DFT results

According to r²SCAN ΔSCF on r²SCAN+rVV10 geometries, a C atom (in C12H34HfN4; bonded to 3 H and N; C-N 1.45 Å) of reacted Hf(NEtMe)4 (turned into C12H34HfN4 (with H2 from the slab, on O)) on SiO2(101) (α-cristobalite, single SiOH: 4.9 nm⁻²) (coverage 0.61 per nm²) (remark: its lab check passed, but had no case like this; other products may be lower) has a C 1s core-electron binding energy (CEBE) from the adsorbate-free substrate's vacuum level on a scale anchored to one measured line of 292.11 eV.
At the r²SCAN ΔSCF on r²SCAN+rVV10 geometries level, a C atom (bonded to O and W, and to 3 Ru of the surface; one of 2 alike) of intact adsorbed W(CO)6 on clean Ru(0001) (coverage 0.99 per nm²) (remark: its lab check passed, but had no case like this; at best metastable, as a reacted form is lower) shows a C 1s BE (vs. E_F, one-point calibration to experiment) of 285.05 eV.
At the HSE06 ΔSCF on r²SCAN+rVV10 geometries level, a C atom (in C4H12N2Sn; bonded to 3 H and N; one of 4 alike) of reacted Sn(NMe2)4 (split into C4H12Cl2N2Sn (with Cl2 from the slab, with no bond to the surface) and 2 × C2H6N (on Si)) on Si(100)-(2×1) with two Cl atoms per dimer, one at each end (coverage 0.85 per nm²) (remark: its lab check passed, but had no case like this; other products may be lower) shows a C 1s core-electron binding energy (CEBE) from the adsorbate-free substrate's vacuum level on a scale anchored to one measured line of 290.95 eV.
According to PBEsol ΔSCF on r²SCAN+rVV10 geometries, a C atom (bonded to H, O and C, and to O of the surface) of intact adsorbed MeCHO on amorphous HfO2 with 6.7 OH groups/nm² (coverage 0.84 per nm²) (remark: its lab check passed, but had no case like this; one small patch, and a learned potential made the glass; a bond of the surface opens) has a C 1s core-electron binding energy (CEBE) from the adsorbate-free substrate's vacuum level on a scale anchored to one measured line of 292.32 eV.